ωB97M-V//ωB97X-D3(BJ) run on gas-phase insertion NbH3Cp2 + SiH2 → NbH2(SiH3)Cp2 (remark: this method missed its lab check on transition metals' reaction enthalpies) finished: ΔH of reaction at 298 K = -267.4 kJ mol⁻¹, ΔG_rxn (100 °C, 1 bar) = -205.2 kJ mol⁻¹, ΔG_rxn (200 °C, 1 bar) = -188.5 kJ mol⁻¹, ΔG_rxn (300 °C, 1 bar) = -172.0 kJ mol⁻¹, ΔG_rxn (400 °C, 1 bar) = -155.5 kJ mol⁻¹
transition-state theory on rev-vdW-DF2//r²SCAN+rVV10 run on bare W(110), reaction HfCp(OMe)3 → C8H13HfO3* + H* (by C-H scission; HfCp(OMe)3 = (cyclopentadienyl)trimethoxohafnium) at a full inhibitor layer of butanethiol (bound by BuSH → C4H9* + S* + ½ H2; 2.7 per nm²), less one molecule per cell,, 1.48 nm² cell, gas at 10 Pa (remark: not checked against measurements; with estimated vibrations) finished: lg(k/s⁻¹) for the reaction starting from the adsorbed state, 250 °C = 9.3, decadic logarithm of the reverse reaction rate constant, k in s⁻¹, at 250 °C = 0.2, log10 of the reactive sticking probability at 250 °C = -1.6
r²SCAN+rVV10 run on Y-substituted Al0.75Sc0.25N in the layered hexagonal phase, kept flat, with Y at 16.7% cation-site occupancy, clamped to the wurtzite phase's (0001) plane at +2% biaxial strain, one quasi-random Al28Sc12Y8N48 cell finished: effective coordination number of N = 3.8, mean bond length around N = 1.988 angstrom
ωB97M-V//PBE0-D3(BJ) run on the gas-phase reaction Cu(OiPr) → Cu(OH) + propene (remark: not checked against measurements) finished: enthalpy change of the reaction at 298 K = 57.7 kJ mol⁻¹, Gibbs free energy of reaction at 298 K and 1 bar = 7 kJ mol⁻¹, Gibbs free energy of reaction at 500 K and 1 bar = -29 kJ mol⁻¹, Gibbs free energy of reaction at 700 K and 1 bar = -64 kJ mol⁻¹
ωB97M-V//ωB97X-D3(BJ) run on gas-phase dissociative electron attachment e⁻ + TaCl3(OtBu) → TaCl2(OtBu)⁻ + Cl (remark: not checked against measurements) finished: thermochemical onset at 0 K = 3.51 eV
harmonic transition-state theory on RPBE//rev-vdW-DF2 run on CH3NH2* → CH2NH2* + H* on Ni/Si-terminated NiSi(111) (remark: a much lower path may exist) finished: log10 of the forward rate coefficient in s⁻¹ at 200 °C = -2.8, log10 of the forward rate coefficient in s⁻¹ at 300 °C = 0.1, log10 of the forward rate coefficient in s⁻¹ at 400 °C = 2.2, log10 kb (s⁻¹ per site, unit coverages) at 300 °C = -0.8, log10 of the reactive sticking probability at 300 °C = -9.9
LDA run on antipolar orthorhombic Hf0.5Zr0.5O2 (Pbca) with 3.12 cat.% La, 3.12 cat.% Y and charge-compensating oxygen vacancies (1.56% of O sites), stress-free, one quasi-random Hf15Zr15LaYO63 cell (remark: not checked against measurements) finished: energy above the polar orthorhombic phase (Pca2_1) = -13.5 meV per formula unit
ωB97X-D3(BJ) run on the product complex of the gas-phase ligand exchange RuOF4 + AlCl3 → RuOClF3 + AlCl2F, singlet finished: aluminum–fluorine distance for the bond that the reaction forms = 1.76 angstrom, Mayer bond order for the aluminum–fluorine bond established in the course of the reaction = 0.69
CCSD(T)//ωB97X-D3(BJ) run on gas-phase dissociation GaMe(AsH3) → GaMe + AsH3 (remark: not checked against measurements) finished: D_0 = 0.07 eV
HSE06 (partly with r²SCAN force constants) + T-matrix and Boltzmann transport run on BN (boron nitride) [F-43m, No. 216], Be substituting for B, charge -1, no free-carrier scattering, 1e20 defects/cm³ (remark: the same calculation in r2SCAN missed its lab check on dopants that give free carriers; the defect's scattering is probably a little low) finished: LTC at 300 K with the defect modelled solely by changes in interatomic force constants = 758 W/mK
r²SCAN + Boltzmann transport with a constant mean free path run on LaNi2Ge2 [I4/mmm], r2SCAN structure (remark: not checked against measurements) finished: three-axis-averaged transverse orbital Δρ/ρ(0) at Bℓ = 100 T nm (ℓ the mean free path) = 0.96 %, three-axis-averaged transverse orbital Δρ/ρ(0) at Bℓ = 1000 T nm (ℓ the mean free path) = 21 %, orbital contribution to the longitudinal magnetoresistance at Bλ = 100 T nm, averaged over x, y and z = 0.34 %, orbital contribution to the longitudinal magnetoresistance at Bλ = 1000 T nm, averaged over x, y and z = 7.3 %
rev-vdW-DF2 run on SiH3CH3* dissociation to CH3* and SiH3* on the silicon-terminated (021) surface of C49-phase TiSi2 (a < c < b setting) (remark: this method missed its lab check) finished: activation energy from the adsorbed reactant = 1.45 eV, saddle-point energy with respect to the gaseous reactant = 1.12 eV
r²SCAN+rVV10 run on a 5-layer stack of MoS2 in AbA BcB CaC AcA CbC stacking, sites lettered from the bottom, anions in capitals finished: lattice constant (fixed at the monolayer value) = 3.171 angstrom
r²SCAN ΔSCF on r²SCAN+rVV10 geometries run on amorphous SiO2 surface at a coverage of 4.1 OH per nm², C atom (in a molecule with no bond to the surface; bonded to H, 2 C and Ru; C-C 1.43 to 1.52 Å, C-Ru 2.18 Å; one of 4 alike) of intact adsorbed (benzene)(1,3-cyclohexadiene)ruthenium, coverage 0.69 per nm² (remark: not checked against measurements; one small patch, and a learned potential made the glass; the surface is metastable, as it has a lower form) finished: core-level C 1s binding-energy shift (relative to C bonded to H, 2 C and Ru in gaseous Ru(C6H6)(chd), 1.43, 1.52 and 2.16 Å from its heavy neighbours) = 0.14 eV, initial-state part of the C 1s shift (relative to C bonded to H, 2 C and Ru in gaseous Ru(C6H6)(chd), 1.43, 1.52 and 2.16 Å from its heavy neighbours) = 0.72 eV, final-state (screening) part of the C 1s shift (relative to C bonded to H, 2 C and Ru in gaseous Ru(C6H6)(chd), 1.43, 1.52 and 2.16 Å from its heavy neighbours) = -0.58 eV
B2GP-PLYP-D3(BJ)//ωB97X-D3(BJ) run on BCl3(PH3)(g) dissociating to BCl3(g) and PH3(g) (remark: not checked against measurements) finished: D_0 = 0.27 eV
r²SCAN ΔSCF on r²SCAN+rVV10 geometries run on AlN(0001) surface with 3/4 of the topmost Al atoms terminated by NH2 and the remaining 1/4 by NH3, Cl atom (bonded to Hf; accepting an H bond from N; one of 4 alike) of intact adsorbed HfCl4, coverage 1.00 per nm² (remark: its lab check passed, but had no case like this; the slab has an unscreened polarization field; the slab's own field lowers the top's lines by roughly 0.55 eV against the substrate's) finished: Cl 2p3/2 core-electron binding energy (CEBE) from the adsorbate-free substrate's vacuum level on a scale anchored to one measured line = 201.46 eV
HSE06 run on SiO2/4H-SiC(11-20) structure after nitridation, C atom (bonded to 4 Si at 1.87 to 1.90 Å; 2.2 Å into the 4H-SiC from the interface) in a stack (remark: one small model of the interface) finished: q_C (IAO, ground state) = -1.09 e
LDA run on a (001) superlattice of rutile TiO2 and ZrO2, 7 and 1 cation planes in turn, stress-free, space group Pmna, the ideal rutile cell's axes a ≤ b, single domain at 0 K and fixed strain (remark: the same calculation in r2SCAN+rVV10 missed its lab check; one mode may be slightly unstable; undoped rutile TiO2 comes out much too soft) finished: minimum eigenvalue of the total (electronic + ionic) dielectric tensor = 139, middle eigenvalue of ε_static = 153, largest principal static dielectric constant = 235
r²SCAN with semicore states run on amorphous InGaZnO4 quenched at 3 K/ps, O atom (bonded to 2 Ga and 1 Zn at 1.81 to 1.94 Å), defect-free, quenched sample 2 (remark: such values missed their lab check; a learned potential made the glass) finished: ¹⁷O C_Q = 5.69 MHz
rev-vdW-DF2 run on surface reaction H2(ads) + O(ads) → OH(ads) + H(ads) on Ru(10-15) bearing 8.9 preadsorbed O per nm², 1.35 nm² cell (remark: the layer rearranges into a higher form than its reference, and a lower one may exist; the search may have missed a lower arrangement of the layer) finished: r‡(H–H), breaking bond = 1.05 angstrom, H···O distance in the TS geometry (bond making) = 1.26 angstrom, abs(ν_imag) at the TS, rigid slab = 1230 cm^-1, net Bader charge of the adsorbate at the transition state = -0.73 e, zero-point energy contribution to the forward activation barrier = -0.06 eV
r²SCAN+rVV10 run on free-standing (001) slab of monoclinic (P21/c) ZrO2 with 6 cation layers, with 2 NH3 taken up on each face per 27 Å² cell (remark: not checked against measurements) finished: surface stress along the 5.13 Å cell edge (tensile positive) = -0.79 N/m, surface stress component perpendicular to the 5.13 Å axis (positive in tension) = -0.90 N/m, unsigned shear surface stress along the cell's 5.13 Å side = 0.10 N/m
r²SCAN+rVV10 run on H–Si(100)(2×1) with one Si–H bond per dimer atom, surface Si atom (bonded to 3 Si, and to Sn of the adsorbate; level with the adsorbate-free surface's top heavy atom) beside the adsorbed product of the step Si-H* + Sn(NMe2)4 → Si-Sn(NMe2)3* + HNMe2, coverage 0.85 per nm² (remark: the product may have lower forms) finished: length of the shortest silicon–silicon bond = 2.36 angstrom, Si-Si bond length (max) = 2.41 angstrom, Si(surface)-Sn(adsorbate) bond distance = 2.59 angstrom
PBE0-D3(BJ) run on gas-phase reaction InF3(thf) → InF3 + THF, thf: tetrahydrofuran (remark: this method missed its lab check) finished: BDE at 298 K = 120.0 kJ mol⁻¹, molar reaction entropy Δ_rS_m at 298 K and 1 bar = 149 J/(mol K)
ωB97M-V//ωB97X-D3(BJ) run on gaseous RhBr3, name: rhodium tribromide (remark: not checked against measurements; a ground state's spin is unsure; the ion may have a lower form) finished: adiabatic IP = 9.73 eV
ωB97M-V without VV10//ωB97X-D3(BJ) run on gaseous Ru(PF3)2, name: bis(trifluorophosphine)ruthenium (remark: not checked against measurements; a ground state's spin is unsure) finished: α_iso (static, electronic) = 12.7 Å^3
HSE06-D3//r²SCAN+rVV10 run on ZnEt2 adsorbed on amorphous Al2O3 with 7.2 F per nm², coverage 0.45 per nm², reacted: split into ZnC2H5 (on O) and C2H5 (on Al), 1 Zn-C bond opened (remark: not checked against measurements; one small patch, and a learned potential made the glass; the surface is metastable, as it has a lower form; other products may be lower) finished: reactive adsorption energy relative to the gas-phase molecule (negative = exothermic) = -1.70 eV
a collision-limit estimate on r²SCAN-D4//PBE0-D3(BJ) run on the gas-phase reaction PI3 → PI2 + I (remark: not checked against measurements) finished: log10 of the upper-bound first-order rate constant (s⁻¹) in the high-pressure limit at 200 °C = -2.3, log10 of the upper-bound first-order rate constant (s⁻¹) in the high-pressure limit at 300 °C = 1.1, log10 of the upper-bound first-order rate constant (s⁻¹) in the high-pressure limit at 400 °C = 3.4
r²SCAN run on MoPt [Pmma], r2SCAN structure, axes b < a < c finished: a-axis ρ₀λ figure of merit in the constant-mean-free-path approximation = 8.64 ×10⁻¹⁶ Ω m², ρλ along the b axis at constant λ = 7.43 ×10⁻¹⁶ Ω m², ρλ along the c axis at constant λ = 18.8 ×10⁻¹⁶ Ω m², ρλ (constant λ, from direction-averaged σ) = 9.88 ×10⁻¹⁶ Ω m²
ωB97M-V without VV10//ωB97X-D3(BJ) run on gaseous GaMe(OMe)2, name: dimethoxo(methyl)gallium (remark: not checked against measurements) finished: α_iso (static, electronic) = 11.1 Å^3
ωB97M-V/SMD//B3LYP-D4 run on Ge–S bond cleavage in GeH2(OH)-SGeH3 (a cluster model of GeS2) by HBr in aqueous solution, 3 further explicit waters, etchant at 1 mol/L, its parts already together, direct path with no adduct (remark: this method missed its lab check) finished: ΔG‡ at 25 °C (maximum rise in G from the reactants or any prior minimum) = 73.6 kJ mol⁻¹, common logarithm of the transition-state theory (TST) rate per bond per second with 1 molar pre-associated etchant at 25 °C = -0.1
harmonic transition-state theory on r²SCAN+rVV10//rev-vdW-DF2 run on the reaction Ta(CH2)(CH3)* → Ta(CH3)* + CH2* on Si-terminated TaSi2(10-12) (remark: the same calculation in rev-vdW-DF2 missed its lab check on barriers) finished: log10 of the forward rate coefficient in s⁻¹ at 200 °C = 0.6, log10 of the forward rate coefficient in s⁻¹ at 300 °C = 2.7, log10 of the forward rate coefficient in s⁻¹ at 400 °C = 4.2
HSE06 (partly with r²SCAN force constants) + T-matrix and Boltzmann transport run on zinc-blende GaP [F-43m], H on P's site, neutral, H relaxed off the site, like an interstitial beside a vacancy, 1e20 defects/cm³ (remark: the same calculation in r2SCAN missed its lab check) finished: thermal conductivity (lattice part, 200 K) = 46.1 W/mK, thermal conductivity (lattice part, 400 K) = 26.2 W/mK, thermal conductivity (lattice part, 600 K) = 19.3 W/mK